According to LDA, an ultrathin sheet of niobium disulfide has a density of states within about 0.2 eV of the Fermi level of 0.846 states/eV per atom.
According to PBE+D3(BJ), an ultrathin sheet of In2GaSe4 (bilayer, 180° twist, Se on top of In) has a density of states within about 0.2 eV of the Fermi level of 0.443 states/eV per atom and a binding energy of the two layers of 0.304 J/m².